Simulation summary

PBEsol predicts that Si: silicon with 3 Si removed, in charge state −2, structure 9f13fd has an energy from the start of -1.70 eV.